Computed values

PBEsol run on CaNiP2Zn [I-4m2, tetragonal], Ag dopant on a Ni site, site fraction 1/5 finished: energy of substitution = 1.06 eV
PBE run on As4NbV (010) [Cm, monoclinic], thickness t = 10.1 Å finished: mean nearest-neighbour distance = 2.536 angstrom, geometric slab thickness excluding atomic radii = 8.581 angstrom, minimum nearest-neighbour distance = 2.419 angstrom
r2SCAN run on PtRu [P-6m2, hexagonal], neutral Pt-site vacancy, 36-atom supercell finished: average nearest-neighbor outward relaxation at the defect site = -0.073 angstrom, maximum displacement of a host atom from its unrelaxed position = 0.094 angstrom
PBE+D3(BJ) run on Mo2ReSe8W [Pmm2, orthorhombic], neutral Se-site vacancy (next to 1 Mo and 2 W), 24-atom supercell finished: near-Fermi-level density of states (DOS, window half-width ≈ 0.4 eV) = 0.296 states/eV per atom
PBE run on InGaAs2 [Cm], (010) surface, 6.2 Å film finished: E_vac − E_CBM = 4.51 eV
HSE06 run on Bi4Se2S3Te [Cm] finished: calculated E_gap = 0.91 eV
PBE run on NTi finished: near-Fermi-level density of states (DOS, window half-width ≈ 0.4 eV) = 0.400 states/eV per atom
r²SCAN+D3(BJ) run on HfSSe [C2/m, monoclinic] finished: a = 13.60 angstrom, lattice constant b = 3.685 angstrom, cell length c = 6.368 angstrom, mass density = 6.757 g/cm³, mean nearest-neighbour distance = 2.572 angstrom, angle between the a and c axes of the conventional cell = 116.9 deg
PBE run on ClFLi2 (110) [P4/mmm, tetragonal], thickness t = 11.9 Å (remark: doubtful: the cells may differ in a second way, such as a distortion that only some of them made, so their differences needn't come from the stated change) finished: E_surf = -0.12 J/m²
PBE run on WTiSi2 [P-6m2], Mn substituting for W, 1 in 9 finished: near-Fermi-level density of states (DOS, window half-width ≈ 0.4 eV) = 0.542 states/eV per atom
MACE-MPA-0 (machine-learned potential) run on luzonite Al0.25Ga0.75As finished: modulus of rigidity (Hill average) = 33.65 GPa, VRH-averaged elastic modulus E = 86.81 GPa, E_mix (ref. GaAs and AlAs, both F-43m) = -1.264 meV per atom, ν (Hill average) = 0.290, theoretical Vickers hardness (Hv, empirical model) = 5.081 GPa, longitudinal wave speed cL in a polycrystal = 4.912 km s⁻¹
PBE run on AuCoIn4 [R-3m, rhombohedral] finished: near-Fermi-level density of states (DOS, window half-width ≈ 0.2 eV) = 0.601 states/eV per atom
PBE0 run on LiScCoH5 [P4/nmm] finished: calculated largest energy gap near the Fermi level = 2.019 eV, calculated energy separation between the highest filled and lowest empty states = 2.019 eV
PBE run on Co9S8 [I4/mmm], I substituting for S (4-fold site), 1 in 16 finished: energy of substitution = 2.49 eV
PBEsol run on orthorhombic GeN2Zn (100), thickness t = 13.6 Å finished: mean nearest-neighbour distance = 1.860 angstrom, geometric slab thickness excluding atomic radii = 12.06 angstrom, minimum nearest-neighbour distance = 1.754 angstrom
vdW-DF-C09 run on PtS4Sn [Imma, orthorhombic], neutral Sn antisite on the Pt site, 24-atom supercell finished: calculated largest energy gap near the Fermi level = 0.638 eV, calculated energy separation between the highest filled and lowest empty states = 0.638 eV
r2SCAN run on Hf2Sn6PS15 [Cm], far pair finished: shortest P···P pair distance d_min = 6.208 angstrom
PBE run on SrGa2Al2 [Imm2], (010) surface, 4.5 Å film finished: work function = 3.41 eV
r2SCAN run on PdTe2, (10-10)-oriented film, ~11 Å thick, outermost Te replaced by I finished: near-Fermi-level density of states (DOS, window half-width ≈ 0.2 eV) = 0.265 states/eV per atom
LDA run on Al4SbPAs2 [Pm], neutral As vacancy (site 2 of 2), 32-atom cell (remark: doubtful: the moment doesn't fit the electron count, so bands are partly filled on this k-mesh) finished: cell spin magnetic moment = 0.545 μ_B, largest single-site spin moment (m_max) = 0.044 μ_B
PBEsol run on ZrB12 [Fm-3m], (001) surface, 7.4 Å film finished: near-Fermi-level density of states (DOS, window half-width ≈ 0.2 eV) = 0.226 states/eV per atom
HSE06 run on NO2SrTa [C2/m, monoclinic], neutral O-site vacancy (site 4 of 4), 40-atom supercell (remark: doubtful: the moment doesn't fit the electron count, so bands are partly filled on this k-mesh) finished: calculated largest energy gap near the Fermi level = 1.204 eV, calculated energy separation between the highest filled and lowest empty states = 0.000 eV, cell spin magnetic moment = 1 μ_B, largest single-site spin moment (m_max) = 0.056 μ_B [experiment: undoped NO2SrTa (I4/mcm): optical gap = 2.1 eV (powder, diffuse reflectance onset)]
HSEsol run on goethite (FeHO2) [Pnma, orthorhombic], neutral H interstitial, 32-atom supercell finished: calculated largest energy gap near the Fermi level = 1.381 eV, calculated energy separation between the highest filled and lowest empty states = 0.679 eV, cell spin magnetic moment = 1 μ_B, largest single-site spin moment (m_max) = 4.180 μ_B
PBE run on CdCuSb [F-43m], neutral Cd vacancy, 24-atom cell, from the pure elements finished: ΔEf = 0.24 eV
PBE run on Cu2LaSn2 (100) [P4/nmm, tetragonal], thickness t = 9.0 Å finished: E_surf = 0.90 J/m²
HSE06@PBE run on Al2O7Si2 [C2/c, monoclinic] finished: calculated lowest direct bandgap = 7.113 eV
PBEsol run on ScGa3O6 [R-3] finished: C44 = 60.14 GPa, highest zone-center phonon frequency of the computed cell = 662.3 cm⁻¹, E_mix (ref. Ga2O3 and Sc2O3, both R-3) = 24.20 meV per atom, ν (Hill average) = 0.289, longitudinal wave speed cL in a polycrystal = 7.232 km s⁻¹, transverse wave speed cT in a polycrystalline solid = 3.939 km s⁻¹
vdW-DF2 run on O4PSb [P21/m, monoclinic], Ge dopant on a P site, site fraction 1/4 finished: calculated largest energy gap near the Fermi level = 3.517 eV, calculated energy separation between the highest filled and lowest empty states = 0.000 eV
PBE run on ordered Sn0.5Ge2.5N4 [R-3m, rhombohedral] finished: calculated largest energy gap near the Fermi level = 1.399 eV, calculated energy separation between the highest filled and lowest empty states = 1.399 eV
MACE-MPA-0+D3(BJ) (machine-learned potential) run on ordered W0.5Mo0.5S2 [Pmmn, orthorhombic] finished: formation energy per atom = -0.97 eV/atom
PBE run on BaCd2Sb2 (11-20) [P-3m1, trigonal], thickness t = 4.9 Å finished: calculated E_gap = 1.11 eV
AM05 run on CaNSr (110) [P2/m, monoclinic], thickness t = 12.6 Å (remark: doubtful: it includes the strain energy of another functional's geometry) finished: E_surf = 0.72 J/m²